crystal, symmetry, system, functional, remark, result
Ta3In, "P4/mmm, tetragonal", -, LDA, -, electronic DOS in a window of about ±0.4 eV centered on the Fermi energy 0.599 states/eV per atom
UOTe, "P4/nmm, tetragonal", -, HSE06, doubtful, electronic DOS in a window of about ±0.4 eV centered on the Fermi energy 0.058 states/eV per atom; spin polarization ratio near the Fermi energy 36.49 %
Ni3AuInBi, "P3m1, trigonal", "V_Ni^0 (next to 3 Au, 3 Bi, 2 In and 6 Ni), supercell of 36 atoms", HSE06, -, electronic DOS in a window of about ±0.4 eV centered on the Fermi energy 0.355 states/eV per atom
Rh2Ni2AsP, "P4mm, tetragonal", -, LDA, -, electronic DOS in a window of about ±0.4 eV centered on the Fermi energy 0.225 states/eV per atom
ordered SnS1.25Te0.75, "P3m1, trigonal", "Sb_S (site 4 of 5), 1 in every 15 substituted", HSE06+D3(BJ), -, electronic DOS in a window of about ±0.4 eV centered on the Fermi energy 0.231 states/eV per atom
La2AuAl7, P4mm, -, HSE06, -, electronic DOS in a window of about ±0.4 eV centered on the Fermi energy 0.302 states/eV per atom
YAsTe, P4/nmm, "neutral Y-on-Te antisite, 48-atom cell", MS-PBEl, "doubtful: the cells may differ in a second way, such as a distortion that only some of them made, so their differences needn't come from the stated change", electronic DOS in a window of about ±0.4 eV centered on the Fermi energy 0.210 states/eV per atom
CaAl2Si2, "P6_3/mmc, hexagonal", "V_Si^0, supercell of 30 atoms", HSE06, -, electronic DOS in a window of about ±0.4 eV centered on the Fermi energy 0.199 states/eV per atom
CrIr6Pd, "P4/mmm, tetragonal", -, r²SCAN, -, electronic DOS in a window of about ±0.4 eV centered on the Fermi energy 0.891 states/eV per atom; spin polarization ratio near the Fermi energy 15.32 %; maximum spin magnetic moment on a single atom 2.289 Bohr magnetons
Mg2HfTiP2N2, "P-1, triclinic", -, MGGAC, -, electronic DOS in a window of about ±0.4 eV centered on the Fermi energy 0.064 states/eV per atom
TiS, P-6m2, "Br substituting for S, 1 in 18", LDA, -, electronic DOS in a window of about ±0.4 eV centered on the Fermi energy 0.382 states/eV per atom
L12 PdCu3, "Pm-3m, cubic", "Cr_Pd, 1 in every 8 substituted", PBEsol, -, electronic DOS in a window of about ±0.4 eV centered on the Fermi energy 0.421 states/eV per atom; spin polarization ratio near the Fermi energy 8.99 %; net magnetic moment of the simulation cell (spin only) 4.363 Bohr magnetons; maximum spin magnetic moment on a single atom 3.283 Bohr magnetons
Ru5CuAl6, "C2/m, monoclinic", "Si_Al (next to 6 Al, 2 Cu and 6 Ru), 1 in every 12 substituted", r²SCAN-L, -, electronic DOS in a window of about ±0.4 eV centered on the Fermi energy 0.415 states/eV per atom
LaInAl, P31m, "Ge substituting for In, 1 in 9", r²SCAN, -, electronic DOS in a window of about ±0.4 eV centered on the Fermi energy 0.546 states/eV per atom
Ca2MgAg4Al3, "P-4m2, tetragonal", -, PBEsol, -, electronic DOS in a window of about ±0.4 eV centered on the Fermi energy 0.485 states/eV per atom
Ta3B2, "P4/mbm, tetragonal", "Zr_Ta (12-fold site), 1 in every 24 substituted", HSE06, "doubtful: the average over energy may be far from the value at the Fermi level itself, and can even change the other way", electronic DOS in a window of about ±0.4 eV centered on the Fermi energy 0.240 states/eV per atom
TaPt6Al, "P4/mmm, tetragonal", "Al_Pt^0 (next to 8 Pt and 4 Ta), supercell of 32 atoms", MS-PBEl, -, electronic DOS in a window of about ±0.4 eV centered on the Fermi energy 0.458 states/eV per atom
LaCu2O4, "I4_1/a, tetragonal", "V_O^0, supercell of 28 atoms", HSE06, -, electronic DOS in a window of about ±0.4 eV centered on the Fermi energy 0.058 states/eV per atom; spin polarization ratio near the Fermi energy 27.84 %; net magnetic moment of the simulation cell (spin only) 6 Bohr magnetons; maximum spin magnetic moment on a single atom 0.698 Bohr magnetons
Y8Pt3PSe4, "R-3m, rhombohedral", "V_Y^0 (next to 1 P, 2 Pt and 3 Se), supercell of 32 atoms", HSE06, -, electronic DOS in a window of about ±0.4 eV centered on the Fermi energy 0.470 states/eV per atom
Ta5WAl2C4, "P-3m1, trigonal", "B_i^0, supercell of 48 atoms", PBEsol, -, electronic DOS in a window of about ±0.4 eV centered on the Fermi energy 0.336 states/eV per atom
Mg7Al, "I4/mmm, tetragonal", -, OFR2, doubtful, electronic DOS in a window of about ±0.4 eV centered on the Fermi energy 0.446 states/eV per atom
ordered Zr0.25Ti0.75Fe, "P4/mmm, tetragonal", "V_Fe^0, supercell of 32 atoms", vdW-DF-cx, -, electronic DOS in a window of about ±0.4 eV centered on the Fermi energy 0.522 states/eV per atom
Zr7C2N5, "C2/m, monoclinic", "N_C^0, supercell of 42 atoms", r²SCAN, -, electronic DOS in a window of about ±0.4 eV centered on the Fermi energy 0.282 states/eV per atom
ScPt5P, P4/mmm, "neutral Sc-on-Pt antisite (11-fold site), 28-atom cell", rev-vdW-DF2, -, electronic DOS in a window of about ±0.4 eV centered on the Fermi energy 0.318 states/eV per atom
AgAuSb2Te2, Cm, -, MS0, -, electronic DOS in a window of about ±0.4 eV centered on the Fermi energy 0.332 states/eV per atom; energy relative to the composition-weighted average of AgSbTe and AuSbTe in their C2/m forms 9.888 meV per atom
Pd9NiIn2, P4/mmm, -, LDA, -, electronic DOS in a window of about ±0.4 eV centered on the Fermi energy 1.115 states/eV per atom
Ir3Pt, "I4/mmm, tetragonal", "C_i^0, supercell of 32 atoms", r²SCAN+SOC, -, electronic DOS in a window of about ±0.4 eV centered on the Fermi energy 1.029 states/eV per atom
karelianite (V2O3), -, "Sn_V, 1 in every 16 substituted", PBEsol, "doubtful: the cells may be in different spin or electronic states, so their differences needn't come from the stated change", electronic DOS in a window of about ±0.4 eV centered on the Fermi energy 0.667 states/eV per atom; spin polarization ratio near the Fermi energy 29.46 %; net magnetic moment of the simulation cell (spin only) 8.983 Bohr magnetons; maximum spin magnetic moment on a single atom 1.155 Bohr magnetons
Ba2Ti6O13, "C2/m, monoclinic", "Y_Ba, 1 in every 4 substituted", PBEsol, -, electronic DOS in a window of about ±0.4 eV centered on the Fermi energy 0.305 states/eV per atom
Y2RhGa6, "P-3, trigonal", -, WC, -, electronic DOS in a window of about ±0.4 eV centered on the Fermi energy 0.552 states/eV per atom
MnFeAl4, "P4/mmm, tetragonal", "Cu_Mn, 1 in every 4 substituted", r²SCAN, -, electronic DOS in a window of about ±0.4 eV centered on the Fermi energy 0.295 states/eV per atom; spin polarization ratio near the Fermi energy -41.85 %; net magnetic moment of the simulation cell (spin only) 2.747 Bohr magnetons; maximum spin magnetic moment on a single atom 1.566 Bohr magnetons
MgWPt2, "P4/mmm, tetragonal", -, HSE06, -, electronic DOS in a window of about ±0.4 eV centered on the Fermi energy 0.394 states/eV per atom